{"formula": "CSnPb2", "sg": "Pmn21", "xc": "PET-OMat-S (machine-learned potential)", "remark": "doubtful: the cell and its end members may not have kept one structure", "mixing enthalpy with respect to Pmmn CPb3 and Pmmn CSn3 [meV/atom]": 41.42}